Simulation summary

DFT-r2SCAN predicts that an O atom (bonded to 1 In, 2 Ga and 1 Zn; 3.86 Å from the defect) at interstitial H (charge -1; as H on metal; nearest metals Zn at 1.7 Å, In at 1.9 Å, Ga at 2.9 Å, In at 3.1 Å and Ga at 3.5 Å) in a-InGaZnO4 model prepared by cooling at 270 K/ps (remark: such values missed their lab check; a learned potential made the glass; usually not the lowest form at this charge; includes a lasting rearrangement of the glass) has a ¹⁷O C_Q of 2.91 MHz and an EFG asymmetry parameter η of 0.68.